First-principles data

formula & symmetry & system & functional & remark & result \\
\hline
Rb$_{4}$PCl & No. 187 & at 1 GPa & PW91 & - & calculated VBM–CBM gap 0.15 eV \\
SnHgS$_{2}$ & No. 160 & - & DFT (LDA) & - & calculated E$_{g}$^dir 0.767 eV \\
BaSb$_{2}$ & No. 11 & +3% biaxial strain in the (001) plane, other dimensions held & DFT-r2SCAN & - & N(E) within ~0.2 eV of E$_{F}$ 0.130 states/eV per atom; elastic strain energy 16.18 meV per atom; average in-plane stress (σ$_{xx}$ + σ$_{yy}$)/2 (tensile > 0) 2.215 GPa \\
Au$_{2}$CuIn$_{3}$Sn$_{6}$ & No. 8 & - & DFT-PBEsol & - & N(E) within ~0.4 eV of E$_{F}$ 0.429 states/eV per atom \\
GaAlN$_{2}$ & No. 8 & - & PET-OMAD-S (machine-learned potential) & - & formation enthalpy -1.05 eV/atom \\
ScPtCdAl & No. 216 & - & DFT-PBEsol & - & calculated density 9.094 g/cm³; average distance from each atom to its closest neighbor 2.823 Å; unit-cell parameter a 6.520 Å; mean distance between the platinum site and the 8 closest atoms 2.823 Å \\
SrAl$_{6}$HfO$_{12}$ & No. 5 & +1.5% biaxial strain in the (001) plane & HSE06@PBE & - & calculated E$_{g}$^dir 5.184 eV \\
SrPbHf$_{2}$O$_{6}$ & No. 38 & -0.8% uniaxial strain along [010] & DFT-PBEsol & - & unit-cell parameter a 4.143 Å; cell parameter along the b axis 8.108 Å; cell length c 8.165 Å; calculated density 9.055 g/cm³; average distance from each atom to its closest neighbor 2.149 Å; shortest O nearest-neighbour distance 2.027 Å \\
ZrTiSi$_{2}$ & No. 11 & -0.5% biaxial strain in the (100) plane & DFT-PBE & - & N(E) within ~0.2 eV of E$_{F}$ 0.311 states/eV per atom; elastic strain energy 0.851 meV per atom; average in-plane stress (σ$_{xx}$ + σ$_{yy}$)/2 (tensile > 0) -1.539 GPa \\
YScGaN$_{3}$ & No. 156 & - & DFT-PBE & - & CBM effective mass 0.38 m_e \\
NaLiTaNbO6 & R3 & - & DFT-PBE & doubtful: it includes the strain energy of another functional's geometry & formation enthalpy -2.57 eV/atom \\
Ruddlesden–Popper Li$_{2}$SrNb$_{2}$O$_{7}$ & No. 63 & -1.5% uniaxial strain along [010], other dimensions held & DFT-PBEsol & - & CBM effective mass 0.45 m_e \\